{"compound": "reaction MoO(acac)2* → MoO(acac)* + acac* on Mo(110)", "system": "acac: acetylacetonate", "method": "harmonic transition-state theory on RPBE//rev-vdW-DF2", "remark": "the barrier may be far too high, as the path may not begin at the reactant's lowest pose", "log10(k1/s⁻¹), forward step, T = 200 °C": 11.1, "log10(k1/s⁻¹), forward step, T = 300 °C": 11.6, "log10(k1/s⁻¹), forward step, T = 400 °C": 12.0, "log10 of the reverse rate constant in s⁻¹ at 300 °C, per site at unit coverages": 0.6}
{"compound": "splitting of chemisorbed CH2OH into adsorbed HCHO and a hydrogen adatom on Si-terminated MoSi2(112) with the tetragonal structure", "method": "harmonic transition-state theory on optB88-vdW//rev-vdW-DF2", "remark": "the same calculation in rev-vdW-DF2 missed its lab check on barriers", "log10(k1/s⁻¹), forward step, T = 200 °C": 2.5, "log10(k1/s⁻¹), forward step, T = 300 °C": 4.1, "log10(k1/s⁻¹), forward step, T = 400 °C": 5.2, "log10 of the reverse rate constant in s⁻¹ at 300 °C, per site at unit coverages": -1.7}